{"formula": "TcFe8", "sg": "Fmmm", "case": "(111) surface", "xc": "r2SCAN", "workfunction [eV]": 4.12}